DFT results

Mo0.85Hf0.15Se2 [R3m, no. 160], random-alloy phase by r²SCAN+rVV10 => mean sizes of spin moments in atomic spheres (Mo) 0.11 μB
SrRhIr [Fd-3m, no. 227], random-alloy phase by DFT-r2SCAN => mean sizes of spin moments in atomic spheres (Rh) 0.32 μB, mean sizes of spin moments in atomic spheres (Ir) 0.26 μB
Ga0.938Fe0.062P [F-43m, no. 216], random-alloy phase by DFT-r2SCAN => mean sizes of spin moments in atomic spheres (Fe) 3.35 μB
LaRu1.5Pt0.5 [Fd-3m, no. 227], random-alloy phase by DFT-r2SCAN => mean sizes of spin moments in atomic spheres (Ru) 0.20 μB
Co2Fe0.75Ta0.25Ga [Fm-3m, no. 225], random-alloy phase by DFT-r2SCAN => mean sizes of spin moments in atomic spheres (Co) 1.22 μB, mean sizes of spin moments in atomic spheres (Fe) 3.00 μB, mean sizes of spin moments in atomic spheres (Ta) 0.17 μB
Fe0.75Sn0.25Pt3 [Pm-3m, no. 221], random-alloy phase by DFT-r2SCAN => mean sizes of spin moments in atomic spheres (Fe) 3.63 μB, mean sizes of spin moments in atomic spheres (Pt) 0.10 μB
Ca4Ir0.75Pd0.25O6 [R-3c, no. 167], random-alloy phase by DFT-r2SCAN => mean sizes of spin moments in atomic spheres (Ir) 0.46 μB
Sr2Co0.5Ca0.5WO6 [P-1], random alloy by r²SCAN+U => mean sizes of spin moments in atomic spheres (Co) 2.63 μB
Co2Mn0.75Hf0.25Sn [Fm-3m, no. 225], random-alloy phase by DFT-r2SCAN => mean sizes of spin moments in atomic spheres (Co) 1.04 μB, mean sizes of spin moments in atomic spheres (Hf) 0.20 μB, mean sizes of spin moments in atomic spheres (Mn) 3.47 μB
Cd0.938V0.062S [P63mc], random alloy by r²SCAN+rVV10 => mean sizes of spin moments in atomic spheres (V) 2.26 μB
Cd0.75Cr0.25Se [P6_3mc, no. 186], random-alloy phase by r²SCAN+rVV10 => mean sizes of spin moments in atomic spheres (Cr) 3.46 μB
MnPt0.25Ir0.75 [P4/mmm], random alloy by DFT-r2SCAN => mean sizes of spin moments in atomic spheres (Mn) 3.59 μB
W0.25Cr0.75B [I4_1/amd, no. 141], random-alloy phase by DFT-r2SCAN => mean sizes of spin moments in atomic spheres (Cr) 0.73 μB
La2Cu0.25Pd0.75O4 [I4/mmm, no. 139], random-alloy phase by DFT-r2SCAN => mean sizes of spin moments in atomic spheres (Cu) 0.50 μB
Cu2Cd0.5Mn0.5SnS4 [I-42m, no. 121], random-alloy phase by DFT-r2SCAN => mean sizes of spin moments in atomic spheres (Mn) 4.16 μB
GdTi0.25Fe0.75O3 [Pnma, no. 62], random-alloy phase by r²SCAN+U => mean sizes of spin moments in atomic spheres (Gd) 6.85 μB, mean sizes of spin moments in atomic spheres (Fe) 3.73 μB
In0.875V0.125N [P6_3mc, no. 186], random-alloy phase by DFT-r2SCAN => mean sizes of spin moments in atomic spheres (V) 1.31 μB
Fe0.75Cd0.25Pt [P4/mmm, no. 123], random-alloy phase by DFT-r2SCAN => mean sizes of spin moments in atomic spheres (Fe) 3.32 μB, mean sizes of spin moments in atomic spheres (Pt) 0.34 μB
Zr0.75V0.25O2 [P2_1/c, no. 14], random-alloy phase by DFT-r2SCAN => mean sizes of spin moments in atomic spheres (V) 0.77 μB
ZrFeSi0.5P0.5 [Pnma, no. 62], random-alloy phase by DFT-r2SCAN => mean sizes of spin moments in atomic spheres (Fe) 2.34 μB
NiCoGeO4 [Fd-3m, no. 227], random-alloy phase by r²SCAN+U => mean sizes of spin moments in atomic spheres (Co) 2.61 μB, mean sizes of spin moments in atomic spheres (Ni) 1.70 μB, mean sizes of spin moments in atomic spheres (O) 0.07 μB
GdTa0.875Nb0.125O4 [C2/c], random alloy by DFT-r2SCAN => mean sizes of spin moments in atomic spheres (Gd) 6.87 μB
Bi1.917Cr0.083Te3 [R-3m], random alloy by r²SCAN+rVV10 => mean sizes of spin moments in atomic spheres (Cr) 3.22 μB
Pb0.25Mn0.75Se [Fm-3m, no. 225], random-alloy phase by r²SCAN+rVV10 => mean sizes of spin moments in atomic spheres (Mn) 4.38 μB
Ta1.5Fe0.5B [I4/mcm, no. 140], random-alloy phase by DFT-r2SCAN (remark: The cell didn't keep the structure that is given, since the atoms of one kind of site moved 0.27 Å together, so its values are those of a distorted form) => mean sizes of spin moments in atomic spheres (Fe) 2.43 μB
CuW0.375Mo0.625O4 [P-1, no. 2], random-alloy phase by DFT-r2SCAN => mean sizes of spin moments in atomic spheres (Cu) 0.66 μB